A neutral oxygen vacancy (V_O) (3-fold site) in AgCuFe2O4 (P-6m2) (32-site supercell, all Δμ = 0 relative to the elemental phases) was studied in r2SCAN+rVV10 (remark: doubtful: it includes the strain energy of another functional's geometry), where its formation enthalpy equals 3.8 eV.

Within r2SCAN, V substituting for In in delafossite AgInO2 (R-3m) (1 in 7) is found to have a unit-cell parameter a of 3.253 Å, an average nearest-neighbor distance at the 6-coordinate dopant site of 2.041 Å and a per-atom volume change ΔV/V0 of -2.263 %.

The (110) surface plane of CaYCu2Ga4 (Amm2) (d_slab = 8.9 Å) was studied in PBEsol, where its work function equals 3.4 eV.

A film with its surfaces parallel to the (100) planes of nickel disulfide (NiS2) (approx. thickness 9 Å, Te instead of the outermost S) was studied in BLYP, where its work function equals 4.1 eV.

Ba2MoO4 (I4/mmm) was studied in r2SCAN, where its DOS within ~0.2 eV of EF equals 0.391 states/eV per atom.

A 2D sheet of BiTeSe4 (P-1) (3 ML) was studied in r2SCAN-L, where its work function equals 5.8 eV.

Within optB88-vdW, the (010) surface of In2GaP2Sb (Cm) (6.3 Å film) is found to have a valence band maximum below the vacuum level of 5.1 eV.

The (100) surface plane of LaMnRuP2 (I-4m2) (d_slab = 8.0 Å) was studied in PBEsol, where its surface energy per unit area equals 1.8 J/m2.

Within r2SCAN+D3(BJ), a neutral nitrogen antisite on the carbon site (N_C) in AgNCO (Cmcm) (32-site supercell, all Δμ = 0 relative to the elemental phases) is found to have a formation enthalpy of 1.3 eV.

Phosphorus incorporated on the silicon sublattice (P_Si) (site 8 of 9) in Sn6GeSi9 (Cm) (substitution level 1/27) was studied in r2SCAN, where its unit-cell parameter a equals 7.201 Å, its cell length b equals 4.156 Å, its lattice parameter c equals 27.27 Å, its average nearest-neighbor distance at the 4-coordinate dopant site equals 2.474 Å and its per-atom volume change ΔV/V0 equals -0.295 %.

Within r2SCAN, the (100) surface plane of plutonium oxychloride (PuOCl) (P4/nmm) (d_slab = 3.9 Å) is found to have a largest local magnetic moment (spin contribution) of 4.988 μB.

SrPb2Se3 (Immm) was studied in mTASK, where its CBM effective mass equals 0.22 m0.

Er substituting for Mo in β-MoGe2 (I4/mmm) (1 in 9) was studied in PBEsol, where its energy of substitution equals 0.6 eV.

Barium incorporated on the cesium sublattice (Ba_Cs) in Cs2KNiF6 (Fm-3m) (substitution level 1/8) was studied in AM05, where its DOS within ~0.4 eV of EF equals 0.543 states/eV per atom, its spin polarisation of the electronic states near the Fermi level equals 2.51 %, its net spin magnetization integrated over the cell equals 5.444 μB and its largest local magnetic moment (spin contribution) equals 1.064 μB.

The (010) surface plane of Pd2Cu2Sn (C2/m) (d_slab = 8.0 Å) was studied in r2SCAN+SOC, where its work function equals 4.7 eV.

Within PET-OMat-S (machine-learned potential), a neutral germanium antisite on the gold site (Ge_Au) (next to 11 Au and 1 Ge) in Au8Ge (I4/mmm) (supercell of 27 atoms, under germanium-rich conditions) is found to have a formation enthalpy of 0.2 eV.

Within PBEsol, bismuth incorporated on the tin sublattice (Bi_Sn) in Ag2SnTiS4 (Pmn21) (substitution level 1/4) is found to have an energy of substitution of 0.8 eV.

Within HSE06, the (110) surface plane of Sc6S5 (C2/m) (d_slab = 5.2 Å) (remark: doubtful: it includes the strain energy of another functional's geometry) is found to have a surface energy per unit area of 1.1 J/m2.

A film with its surfaces parallel to the (001) planes of BaCuSe2 (thickness ≈ 9 Å, indices referred to the ordered cell, Te substituted for the outermost Se) was studied in TM, where its DOS within ~0.2 eV of EF equals 0.431 states/eV per atom.

Within r2SCAN, phosphorus incorporated on the nitrogen sublattice (P_N) in Ca3WN3 (P63/m) (substitution level 1/12) is found to have a unit-cell parameter a of 7.612 Å, a lattice parameter c of 5.126 Å, an average distance from the impurity site to its closest neighbour of 2.332 Å and a per-atom volume change ΔV/V0 of 3.465 %.

A neutral scandium vacancy (V_Sc) in Mg2Sc6C (Fm-3m) (36-site supercell, all Δμ = 0 relative to the elemental phases) was studied in TM (remark: doubtful: it includes the strain energy of another functional's geometry), where its formation enthalpy equals 2.6 eV.

Within WC, nitrogen incorporated on the oxygen sublattice (N_O) (next to 2 Hf and 1 Sn) in HfSnO4 (Pmn21) (12.5% N substitution) is found to have a net spin magnetization integrated over the cell of 1 μB and a largest local magnetic moment (spin contribution) of 0.577 μB.

The (11-20) surface plane of RaCd2P2 (P-3m1) (d_slab = 11.0 Å) was studied in HSE06, where its valence band maximum below the vacuum level equals 4.1 eV.

TiNb2 (I4/mmm) was studied in PBEsol, where its DOS within ~0.2 eV of EF equals 1.779 states/eV per atom and its mean Fermi speed equals 3.208 10⁵ m/s.